Computed values

- freestanding (001)-oriented tetragonal Hf0.5Zr0.5O2 (P42/nmc) thin film with a thickness of 2 cation layers, indices based on a 3.6 × 3.6 × 5.2 Å unit cell, Hf and Zr ordered on alternate planes, no adsorbates, symmetry fixed: r²SCAN+rVV10 (remark: the same calculation in HSE06 missed its lab check; keeps its phase only while its symmetry is held; the k-mesh can miss a band edge) mean bulk-based ionization potential (IP) of the top and bottom surfaces 7.48 eV
- freestanding (101)-oriented tetragonal HfO2 (P42/nmc) thin film with a thickness of 5 cation layers, indexing cell 3.6 Å × 3.6 Å × 5.2 Å, HF uptake of 1 per 45 Å² per side: one-shot HSE06 on r²SCAN+rVV10 orbitals and geometries (remark: not checked against measurements; sensitive to the arrangement of H; the k-mesh can miss a band edge) two-surface average ionization energy (IE) 8.42 eV, E_vac − E_CBM averaged over both faces 2.25 eV, computed band gap E_g (counting any surface states) 6.17 eV
- isolated slab with 2 metal-atom layers built from bulk ferroelectric Pca21 ZrO2 in the (001) orientation, polar axis along c, bare slab, optimized in-plane lattice constants, areas and face labels from the as-cut cell and its polarization: one-shot HSE06 on r²SCAN+rVV10 orbitals and geometries (remark: not checked against measurements; the film left that phase as it relaxed, and what it became depends on the search; the k-mesh can miss a band edge) IP of the P+ surface 9.37 eV, IP on the negative side of the polarization 9.37 eV, electron affinity E_vac − E_C on the side with positive bound polarization charge 3.03 eV, EA (negative polar face) 3.03 eV, computed band gap E_g (counting any surface states) 6.34 eV
- substrate-free film of 10 cation layers cut parallel to (0001) from a wurtzite-type AlN crystal (P63mc), 2 by 2 cell, the positive face taking up 3 F⁻ and the negative face the same number of H⁺ for every 33 Å²: one-shot HSE06 on r²SCAN+rVV10 orbitals and geometries (remark: not checked against measurements; sensitive to the arrangement of H; the k-mesh can miss a band edge) IP of the P+ surface 9.92 eV, IP on the negative side of the polarization 3.41 eV, electron affinity E_vac − E_C on the side with positive bound polarization charge 7.33 eV, EA (negative polar face) 0.81 eV, computed band gap E_g (counting any surface states) 2.60 eV